r²SCAN+rVV10 predicts that RbTe8V5 (C2/m) has an average Bader charge of Rb of 0.80 e, an average Bader charge of V of 1.15 e and an average Bader charge of Te of -0.82 e.

r2SCAN predicts that C3Mo2Sc4Sn3 (C2/c) has a plasma frequency of 2.23 eV, an rms Fermi velocity ⟨v_F²⟩^(1/2) of 3.51 ×10⁵ m/s, a ρ0 × λ of 41.1 ×10⁻¹⁶ Ω m², a minimum plasma frequency of 1.46 eV, a maximum plasma energy ħω_p of 2.72 eV and a product of bulk resistivity and mean free path (ρ0λ) along the optimal axis of 32.2 ×10⁻¹⁶ Ω m².

r²SCAN+rVV10 predicts that ordered Ba0.5Sr0.5AuSb (P-3m1) has a fraction of incident sunlight absorbed by an opaque specimen of 57 %, a VLT (10 nm film) of 20 %, a width of the hyperbolic region of 0.00 eV and an average interband ε₂ between 800 and 2500 nm of 8.5.

r2SCAN predicts that Cl2F4HfK2 (C2/m) has a theoretical smallest direct gap including spin–orbit coupling (SOC) of 6.21 eV.

r2SCAN predicts that BFe6Ga2 (P-62m) has a fractional change in magnetic moment per fractional change in volume of 0.56 and a bulk modulus −V(∂P/∂V) of 161 GPa.

r2SCAN predicts that V2Al5Ge5 (Cmcm) has an elastic constant C11 of 225 GPa, an elastic constant C12 of 43.7 GPa, an elastic constant C13 of 38.4 GPa, an elastic constant C22 of 215 GPa, an elastic constant C23 of 85.4 GPa and an elastic constant C33 of 176 GPa.

r2SCAN predicts that K3CaHAs2O8 (C2/m) has an elastic constant C44 of 16.8 GPa, an elastic constant C55 of 40.1 GPa, an elastic constant C66 of 27.6 GPa, an elastic constant C15 of 15.0 GPa, an elastic constant C25 of -6.7 GPa and an elastic constant C35 of 3.5 GPa.

r2SCAN gives Ba5Os3O15Cl (P63cm) an E above hull of 0.0 meV atom⁻¹, a cohesive energy Ec of 5.42 eV per atom, a crystal density of 6.24 g/cc and a formation enthalpy with spin-orbit coupling of -2.155 eV per atom. As measured, it has a density of 6.29 g/cm³ (apatite).

r2SCAN predicts that AuBaIn2Sn (Imm2) has a mean Bader basin volume V_Bader of Ba of 28.5 Å^3, a mean Bader basin volume V_Bader of Au of 29.7 Å^3, a mean Bader basin volume V_Bader of In of 26.7 Å^3 and a mean Bader basin volume V_Bader of Sn of 28.7 Å^3.

r²SCAN+rVV10 shifted to the HSE06 gap gives C12H13N3 (P-1) a theoretical absorption onset energy minus bandgap of 0.27 eV, a direct absorption onset at α = 10 μm⁻¹ of 3.51 eV, a linear absorption coefficient (direct transitions, 589 nm) of 0.00 per μm and a limiting efficiency of a 0.5-micrometre-thick solar cell based on the direct absorption spectrum of 1.5 %.

HSE06 gives Al5Sb3Te3 (Pmm2) a theoretical VBM–CBM gap of 1.50 eV.

r2SCAN predicts that As4La3Ni4 (Immm) has an average Bader charge of La of 1.53 e, an average Bader charge of Ni of -0.25 e and an average Bader charge of As of -0.90 e.